DFT results

Within scalar-relativistic LDA, a neutral C atom interacting with a neutral Ge atom in vacuum (lowest potential curve found, separated-atom asymptote set to zero) (remark: not checked against measurements) is found to have a potential energy of interaction with the atoms 0.9 Å apart of 44.67 eV, a potential energy of interaction with the atoms 1 Å apart of 25.98 eV, a potential energy of interaction with the atoms 1.1 Å apart of 13.82 eV, a potential energy of interaction with the atoms 1.2 Å apart of 5.993 eV, a potential energy of interaction with the atoms 1.3 Å apart of 1.114 eV and a potential energy of interaction with the atoms 1.4 Å apart of -1.772 eV.

Within RPBE, RuAl (space group Pm-3m) (in shear on (123) along [11-1], other stresses relaxed) (remark: not checked against measurements; in r2SCAN an instability sets in before the peak) is found to have an engineering shear strain γm corresponding to the stress maximum of 24.5 %.

Be-doped wurtzite ZnO with Be on 25% of cation sites ((0001) thin film under -2% biaxial strain, one quasirandom Zn36Be12O48 supercell, monodomain state) was studied in PBEsol (remark: the same calculation in r2SCAN+rVV10 missed its lab check; linear only in small strains), where its effective thin-film piezoelectric coefficient d33,f (substrate-clamped, along the surface normal) equals 2.43 pm/V.

[Cu(C7H6N2)(H2O)2]⁺(aq) (distorted T-shaped, singlet, ligand bound by 1 ring N, protonated at ring N; ligand, in any protonation state: benzimidazole) was studied in B3LYP-D4/C-PCM with no outer waters, where its r(Cu–N_ring) equals 1.906 Å, its d_min(Cu–OH2) equals 1.979 Å and its longest Cu–O(H2O) bond equals 2.304 Å.

A silicon interstitial defect (Si_i) in B4C (space group Cm, No. 8) was studied in r²SCAN with HSE06 band edges (remark: a lower state may be missing; an unsure finite-size correction; the host's gap may be too narrow), where its (4+/2+) charge transition level above the VBM equals 0.79 eV and its (4+/2+) charge transition level below the CBM equals 3.01 eV.

Within r²SCAN+rVV10, Cl2 adsorbed on bare TiSi2(001), Strukturbericht type C54 (coverage 0.64 per nm², reacted: split into 2 × Cl (on Ti), 1 Cl-Cl bond opened) (remark: the thin slab distorts; the surface is metastable, as it has a lower form) is found to have a nonlocal correlation contribution to the adsorption energy (dispersion) of -0.21 eV.

TiCp(NH)Cl3 adsorbed on N/Ti-terminated TiN(100) was studied in optB88-vdW//rev-vdW-DF2 (remark: the same calculation in rev-vdW-DF2 missed its lab check), where its formation energy relative to Ti(s), CH4(g), HCl(g), NH3(g) and H2(g) equals -2.45 eV.

Within r2SCAN, substitutional Fe on the Si site at the 30° Shockley partial dislocation in Si (space group Fd-3m, No. 227) (Burgers vector 1/6⟨112⟩, line along ⟨110⟩, glide plane (111), core structure: glide set, with its core atoms paired along the line, one defect per 15.4 Å of line) is found to have a nearest-neighbour distance of Fe in the bulk, charge state -1 of 2.37 Å, a q_Löwdin(Fe), bulk, defect charge -1 of 0.96 e and a Hirshfeld magnetic moment of Fe in the bulk in charge state -1 of 3.45 μB.

Rhodium incorporated on the hafnium sublattice (RhHf) in baddeleyite-type HfO2 (net spin moment: 0 μB for charge -1, 1 μB for charge -2) was studied in HISS, where its generalised configuration coordinate offset ΔQ between the -1 and -2 charge states equals 2.63 amu^½ Å and its largest shift in atomic position between the relaxed -1 and -2 charge states equals 0.32 Å.

the intermediate in the aqueous cleavage of the Si-O bond of Si(CH2Cl)(OH)2-OSiH3 (a cluster model of a low-k film or a silane's monolayer) by water (helped by H3PO4) (3 further explicit waters, etchant at 1 mol/L, associative path; at this point: adduct) was studied in ωB97M-V/SMD//B3LYP-D4, where its WBI(Si–O_leaving) equals 0.55, its IAO-derived charge of the silicon center equals 1.76 e and its IAO charge q(O) of the leaving atom equals -1.01 e.

An In atom (bonded to 6 O; 2.82 Å from the defect) at interstitial H (charge +1; as a hydroxyl; nearest metals Zn at 2.5 Å, Ga at 2.5 Å, In at 2.6 Å, Ga at 2.7 Å and In at 2.8 Å) in amorphous 2:1:1 indium-gallium-zinc oxide was studied in r2SCAN (remark: such values missed their lab check, which had only other elements; a learned potential made the glass; the sign means little, as η is near 1), where its ¹¹⁵In NMR quadrupolar coupling parameter C_Q equals -101 MHz and its electric field gradient asymmetry parameter equals 0.90.

Within r²SCAN+rVV10, adsorbed H2Se on bare Ru(0001) (coverage 0.99 × 10¹⁴ cm⁻², molecular state) (remark: at best metastable, as a reacted form is lower in r2SCAN+rVV10) is found to have a shortest Se-Ru bond length between adsorbate and surface of 2.49 Å and a largest change in Se–H bond distance upon adsorption of 0.022 Å.

Gd-doped wurtzite Al0.75Sc0.25N with Gd on 8.33% of cation sites (fully relaxed Al32Sc12Gd4N48 supercell, one special quasi-random structure) was studied in PBEsol (remark: the same calculation in r2SCAN+rVV10 missed its lab check), where its thickness-mode electromechanical coupling coefficient kt² equals 18.8 %.

Within r²SCAN+rVV10, the reaction CH3* + H* → CH4(g) (recombinative desorption) at two neighbouring atoms of a step's edge (Si-CH3 and Ge-H) on stepped Si(001)-(2×1) with nonrebonded SB steps, H-terminated except at the reaction site (slab model with a 4.73 nm² lateral cell) is found to have a R(C-H) in the transition-state geometry, new bond of 1.35 Å, a R(Si-C) in the transition-state geometry, bond broken of 2.12 Å, a R(Ge-H) in the transition-state geometry, bond broken of 1.97 Å and a lower bound on the magnitude of the imaginary frequency at the transition state of 1175 cm^-1.

atomic O adsorbed on 4H-SiC(0001), with one OH on each top Si atom (coverage of 1.02 nm⁻²) was studied in r²SCAN+rVV10 (remark: an idealized termination; at best metastable, as a reacted form is lower in r2SCAN+rVV10), where its q_ads (Bader, net) equals -0.51 e, its change in vacuum level on adsorption equals 0.48 eV and its adsorbate spin magnetic moment from Hirshfeld partitioning (absolute value) equals 0.00 μB.

Within HSE06 on r²SCAN geometries, AlN (space group P63mc, No. 186) (WZ structure, constant hydrostatic P = 8 GPa, (0001)[1-100] shear loading, other σij relaxed, stress and strain referenced to the unsheared crystal at P) (remark: not checked against measurements) is found to have an ideal shear strength τ_max (estimated at the strain where the r2SCAN stress peaks) of 20.3 GPa.

the surface reaction RhCl(PF3)2(ads) + SiH3(ads) → Rh(PF3)2(ads) + SiH3Cl(ads) on the Si-terminated (011) surface of MnP-type RhSi (lattice parameters b < a < c) was studied in rev-vdW-DF2 (remark: this method missed its lab check), where its activation barrier from reactants adsorbed at infinite separation equals 0.90 eV.

Within HSE06 ΔSCF on r²SCAN+rVV10 geometries, an O atom (bonded to O, and to Ga of the surface) of intact adsorbed O3 on a-InGaZnO4 functionalized with OH at 6.9 groups/nm² (surface coverage 0.86 nm⁻²) (remark: not checked against measurements; one small patch, and a learned potential made the glass; the surface is metastable, as it has a lower form; a bond of the surface opens) is found to have an O 1s core-level shift (CLS) from O bonded to O in the free O3 molecule of -5.01 eV.

Within B2GP-PLYP-D3(BJ)//ωB97X-D3(BJ), gaseous MoCl5(SMe2) (name: pentachloro(dimethyl sulfide)molybdenum) (remark: not checked against measurements; a ground state's spin is unsure) is found to have an adiabatic ionisation potential (AIP) of 8.15 eV.

The reaction [C4H7O]* + Hf(NEtMe)4 → NEtMe* + [C4H7O]Hf(NEtMe)3* (Hf(NEtMe)4 = tetrakis(ethylmethylamido)hafnium) at a full inhibitor layer of butanal (bound by butanal → C4H7O* + ½ H2; 4.0 per nm²), less one molecule per cell, on pristine W(110) (supercell area 1.48 nm², p_gas = 10 Pa) was studied in transition-state theory on rev-vdW-DF2//r²SCAN+rVV10 (remark: not checked against measurements; from a constrained structure, not a true saddle; with estimated vibrations), where its log10 of the first-order rate constant for reaction of the adsorbed species, in s⁻¹, at 250 °C equals -13.0.

the gas-phase ion-pair formation e⁻ + HiPr-fmd → CH3CHNCHNHCH(CH3)2⁺ + CH3⁻ + e⁻ (parent molecule: N,N'-diisopropylformamidine) was studied in r²SCAN-D4//ωB97X-D3(BJ) (remark: not checked against measurements), where its thermochemical threshold Eth(0 K) equals 8.60 eV.

Within r2SCAN, Gd,Ta:Hf0.5Zr0.5O2, orthorhombic Pbcn, 3.12% Gd + 3.12% Ta on cation sites (fully relaxed Hf15Zr15GdTaO64 supercell, one special quasi-random structure) (remark: not checked against measurements) is found to have an energy difference from the polar Pca2_1 phase, E − E(Pca2_1) of 40.0 meV per formula unit.

A Ga atom (in C6H19GaN3; bonded to 3 N, and to O of the surface) of reacted Ga(NMe2)3 (turned into C6H19GaN3 (with H from the slab, on O)) on α-cristobalite SiO2(101) slab with single (Q3) silanols at a coverage of 4.9 nm⁻² (surface coverage 0.61 nm⁻²) was studied in r²SCAN on r²SCAN+rVV10 geometries (remark: other products may be lower), where its ground-state Bader charge of Ga equals 1.74 e, its Ga Bader charge (core-hole state, incl. hole charge) equals 2.08 e and its gain in QTAIM electron population of the adsorbate due to the core hole (exaggerates the charge transfer) equals 0.17.

the gas-phase reaction GaMe2(nPr) → GaHMe2 + propene was studied in transition-state theory on ωB97M(2)//PBE0-D3(BJ) (remark: not checked against measurements), where its log10 k_uni (s⁻¹) in the high-pressure limit at 200 °C equals -3.2, its log10 k_uni (s⁻¹) in the high-pressure limit at 300 °C equals -0.4 and its log10 k_uni (s⁻¹) in the high-pressure limit at 400 °C equals 1.6.

Within vdW-DF2, AlHMe2 adsorbed on bare Co(0001) (coverage 1.19 per nm², reacted: split into AlCH3 (on Co), H (on Co) and CH3 (on Co), 1 Al-H and 1 Al-C bonds opened) is found to have a shortest Al-Co bond length between adsorbate and surface of 2.45 Å.

H2O adsorbed on a full inhibitor layer of aniline (bound by aniline + OH* → C6H6N* + H2O; 4.5 per nm²) on amorphous Al2O3 with 7.2 OH per 100 Å² of surface (1.11 nm² of surface per supercell) was studied in r²SCAN+rVV10 (remark: this method missed its lab check on layers' densities and losses; one patch of a glass that a learned potential made; the slab has a lower form), where its energy change on adsorption of the intact molecule (negative if bound) equals -1.00 eV.

Within DD-PBE0, the N_O defect in a-In-Ga-O (In/Ga = 1/5) (on the site of a host O formerly bound to Ga (1.89 Å), Ga (1.93 Å), Ga (2.06 Å) and Ga (2.28 Å)) (remark: a learned potential made the glass; not checked against measurements, and a related check on crystals missed; one site in one model; includes a lasting rearrangement of the glass) is found to have a (+/-) charge transition level below the CBM of 1.96 eV and a (+/-) charge transition level above the VBM of 2.38 eV.

Interstitial Al in Al2Ca (space group Fd-3m) (Al-Al dumbbell on Al's site, lowest such form found) was studied in r²SCAN + dilute-defect thermodynamics (remark: not checked against measurements), where its effective formation energy at 300 °C in the stoichiometric crystal equals 3.18 eV, its Arrhenius formation energy at 300 °C in Al-rich material (0.2 at.% excess Al) equals 2.74 eV and its Arrhenius formation energy at 300 °C in Ca-rich material (0.2 at.% excess Ca) equals 3.85 eV.

Ce-doped tetragonal ZrO2 (P42/nmc) with 6.25% of the cation sites substituted (on a (111) polar-phase template at -3% epitaxial strain, in its own energetically favored orientation, one Zr30Ce2O64 quasirandom configuration) was studied in r²SCAN+rVV10 (remark: the tetragonal cell is distorted, and is tetragonal only on average), where its average dynamical charge of Ce, Born (transverse) equals 5.44 e, its average dynamical charge of Zr, Born (transverse) equals 5.30 e and its average dynamical charge of O, Born (transverse) equals -2.65 e.

Within rev-vdW-DF2, cyclo[CH(Si)CHCHCHCH] adsorbed on Co/Si-terminated CoSi(100) is found to have a total net Bader charge summed over the adsorbate atoms of -0.49 e, a work function change upon adsorption at one adsorbate per 1.17 nm² of -0.53 eV and a largest harmonic frequency of the adsorbed species of 3092 cm^-1.

An In atom (bonded to 5 O at 2.04 to 2.35 Å) in amorphous In-Zn oxide (In:Zn = 5:1) (defect-free, quenched sample 2) was studied in LAK on r²SCAN geometries (remark: such values missed their lab check, which had only other elements; a learned potential made the glass), where its ¹¹⁵In NMR quadrupolar coupling parameter C_Q equals 265 MHz.

Si2H6* + Cl* → SiH3SiH2* + HCl* on the Si-terminated (10-11) surface of hexagonal MoSi2 was studied in rev-vdW-DF2 (remark: this method missed its lab check), where its activation barrier from reactants adsorbed at infinite separation equals 1.72 eV.